First-principles data

- NbMo2Al (P4122): r²SCAN net magnetic moment 0.00 μB per atom